rhombohedral Al₂Ga₅P₃Sb₄ (R3m, No. 160), at 6 GPa by PET-OMAD-S+D3(BJ) (machine-learned potential) → atomic volume 22.2 Å³ per atom
monoclinic I₄K₂RbTl (P2/m, No. 10) by DFT-HSE06 → atomic volume 46.9 Å³ per atom
Sc3GeSe2 (Immm), -3% uniaxial strain along [100] by HSE12 → atomic volume 20.2 Å³ per atom
VTa4 (R-3m) by DFT-r2SCAN → atomic volume 17.2 Å³ per atom
orthorhombic Cu₃Ni (Pmmm, No. 47) by DFT-r2SCAN → atomic volume 11.1 Å³ per atom
trigonal HfPt₂Se₅Te (P3m1, No. 156), -1.6% biaxial strain in the (0001) plane by vdW-DF3-opt2 → atomic volume 22.9 Å³ per atom
tetragonal Ge₂HgNiY (I4̄m2, No. 119), +2.25% biaxial strain in the (001) plane by r²SCAN-L → atomic volume 19.3 Å³ per atom
tetragonal AlBGaInSb₄ (I4̄, No. 82) by DFT-PBEsol → atomic volume 26.9 Å³ per atom